MACE-MPA-0 (machine-learned potential) run on Al3NPAs (P3m1) finished: shear modulus (Hill average) = 33.65 GPa, Young's modulus (Hill average) = 90.39 GPa, elastic constant C11 = 127.5 GPa, elastic constant C12 = 68.96 GPa, elastic constant C13 = 69.19 GPa, elastic constant C33 = 219.9 GPa
r2SCAN meta-GGA run on CoCrSbO6 (P42nm) finished: largest spin moment on one atom = 3.030 μB
GGA-PBE run on ordered Sc0.5Ga0.5N (R-3m) finished: mean electron effective mass = 0.51 electron masses
r²SCAN+rVV10 run on W2Mo2Te5SSe2 (Cm), -1.2% biaxial strain in the (100) plane (remark: doubtful) finished: mean electron effective mass = 0.50 electron masses
GGA-PBEsol run on calcium indium telluride (CaIn2Te4) (I-4) finished: static dielectric constant = 15.7
r2SCAN meta-GGA run on tetrataenite (NiFe) finished: density of states within about 0.2 eV of the Fermi level = 0.602 states/eV per atom, mean Fermi velocity = 5.311 10⁵ m/s, spin polarisation near the Fermi level = -56.28 %, largest spin moment on one atom = 2.910 μB [expt.: Fe0.5Ni0.5 (alloy, Fm-3m): ordered moment = 2.54 μB (single crystal, for Fe, 300 K, disordered, neutron scattering)]
B3PW91 run on potassium bromide (KBr) (Fm-3m), on the lattice of KI finished: calculated band gap = 5.67 eV [expt.: unstrained KBr (rock-salt, Fm-3m): band gap = 7.5 eV (approximate)]
MACE-MPA-0 (machine-learned potential) run on ordered Al0.75In0.25 (Pm-3m) finished: longitudinal speed of sound in a polycrystal = 4.129 km/s, transverse speed of sound in a polycrystal = 1.859 km/s, elastic Debye temperature = 234.5 K
r2SCAN meta-GGA run on yttrium silver vanadium oxide (Y2Ag2V3O10) (I4/mmm) finished: net magnetic moment = 0.15 μB per atom
GGA-PBE run on Sm3Fe2Co9C4 (P6/mmm) finished: volume = 11.9 Å³ per atom
r2SCAN meta-GGA run on BaNi2AsSb (I4mm), +4.5% uniaxial strain along [001] finished: calculated band gap = 0.00 eV
HSE06@PBE run on HfZrSi2O8 (C222), +1% uniaxial strain along [100], other dimensions held finished: calculated band gap = 5.48 eV
PET-OMat-S (machine-learned potential) run on HfZrAs3Se (P4mm) finished: bulk modulus = 110 GPa
PET-OMat-S (machine-learned potential) run on Ag5CuGaSn intermetallic (Pmm2), at 2.5 GPa finished: volume = 17.2 Å³ per atom
GGA-PBEsol run on ordered Mg0.5Cd0.5S (R-3m), +1.5% biaxial strain in the (0001) plane finished: hole mass (harmonic mean over directions) = 0.686 m_e
vdW-DF-cx run on WMoP2Br2 (P-6m2), at 1 GPa finished: volume = 18.1 Å³ per atom